rhombohedral BiTh3Sb3 (11-23) (R3c, rhombohedral) / r2SCAN+rVV10 / surface energy per unit area 1.1 J m⁻²
cubic CuLaO3 (Fd-3m, cubic) / r2SCAN+U / compression modulus 136 GPa
BaFe2N2 (Ibam) / r²SCAN / V/N 18 A^3/atom
triclinic NaTlRhMo2O15P3 (P-1, triclinic) / r2SCAN+U / enthalpy of formation -2.1 eV per atom
V2CoBeB6 (Amm2) / r²SCAN / enthalpy of formation -0.5 eV per atom
monoclinic Sr3GeO4 (P21/m, monoclinic) / r²SCAN / enthalpy of formation -2.6 eV per atom
tetragonal Al2Sr3O6 (I4/mmm, tetragonal) / HSE06 / calculated smallest direct gap 3.87 eV [observed: Al2Sr3O6 (Pa-3): band gap 6.3 eV]
monoclinic NiCuCaTe3 (P21/m, monoclinic) / r²SCAN (remark: the magnetic order is undecided) / max. atomic moment 0.24 μ_B / saturation magnetization 0.01 T / absolute spin polarisation at the Fermi level 8 % / energy of the lowest non-ferromagnetic order relative to the ferromagnetic state 0.0 meV per magnetic atom
monoclinic FeBiSr2O6 (P21/m, monoclinic) / DFT (r2SCAN) / energy gap Eg of the r²SCAN calculation used as input to G₀W₀ 1.11 eV
trigonal ReCu2Cl6 (10-12) (P-3, trigonal) / r2SCAN+rVV10 / surface energy per unit area 0.2 J m⁻²
tetragonal HgBH4 (P42/mnm, tetragonal) / HSE06 / calculated energy gap 4.2 eV
triclinic AlMn2O2F3 (P-1, triclinic) / r2SCAN+U / enthalpy of formation -2.9 eV per atom